Within rVV10, a freestanding sheet of UNI (P4/nmm, #129) (1 layer) is found to have a cleavage energy Ecl of 0.4 J/m².
Within r2SCAN meta-GGA, a Co-for-Mo substitution (site 2 of 2) in alpha-nickel molybdate (C2/m, #12) (1 in 4) is found to have a ΔE_sub of 7.0 eV.
Within DFT (PBEsol), HfCuInSeS2 (P21/m, #11) is found to have a mixing enthalpy with respect to P21/m InCuHfSe3 and P21/m InCuHfS3 of 11.44 meV per atom.
Within DFT (PBEsol), InSb3Se6 (P21/m) (remark: doubtful) is found to have a directionally averaged hole effective mass (harmonic mean) of 0.641 m0.
A Sb-for-Nb substitution in MoNbTa2Se8 (P-6m2, #187) (1 in 4) was studied in HSE06+D3(BJ) (remark: doubtful: the cells may differ in a second way, such as a distortion that only some of them made, so their differences needn't come from the stated change), where its electronic density of states near the Fermi level (within about 0.4 eV) equals 0.324 states/eV per atom.
Within DFT (PBEsol), a Sc-for-Zr substitution in PdZrSi (Pnma, #62) (1 in 8) is found to have a ΔE_sub of 0.2 eV.
A thin (100)-oriented layer of RhMnSrGe2 (about 8 Å thick, with Cu for the outermost Mn) was studied in HISS, where its calculated electronic band gap equals 0.0 eV.
RuMnLaP2 (I-4m2, #119) was studied in MACE-MPA-0 (machine-learned potential) (remark: doubtful: it relaxed to a cell whose proportions differ from the given one's by over 8%; without LO-TO splitting), where its highest phonon wavenumber at q = 0 (without LO–TO splitting) equals 308 cm^-1.
Within rVV10, NiIn7Se8 (Cm, #8) (far pair) (remark: doubtful: the moment doesn't fit the electron count, so bands are partly filled on this k-mesh) is found to have a cell spin magnetic moment of 2.222 μB and a max. atomic spin moment ms of 0.635 μB.
A (010) film of Hf5TaC6 (about 15 Å thick ({110} on the underlying cubic axes), with B for the outermost C) was studied in r2SCAN meta-GGA, where its electronic density of states near the Fermi level (within about 0.2 eV) equals 0.308 states/eV per atom.
Within DFT (PBEsol), a Ge-for-N substitution (6-fold site) in HfZnN2 (P3m1, #156) (1 in 18) is found to have a ΔE_sub of 4.3 eV.
The neutral O interstitial in ordered Mg0.25Cd0.25Hg0.5Se (P3m1, #156) (32-atom cell, from the pure elements) was studied in DFT (PBEsol), where its defect formation energy equals -0.9 eV.
Within DFT (PBEsol), KRb3AuBr2Cl (Pm) is found to have a heat of formation of -1.4 eV atom⁻¹.
Within HSE06 hybrid DFT, PbCl2F (I4/mmm, #139) (remark: doubtful: the cell and its end members may not have kept one structure) is found to have a mixing enthalpy with respect to Fm-3m PbF3 and Fm-3m PbCl3 of -9.176 meV per atom.
Within r2SCAN meta-GGA, a (100)-oriented surface of PdV2 (P4/nmm, #129) (5.9 Å film) (remark: doubtful) is found to have an electron work function of 3.9 eV.
Within r2SCAN meta-GGA, a neutral P-on-B antisite in wurtzite BP (P63mc) (36-atom cell, B-rich) is found to have a defect formation energy of 5.1 eV.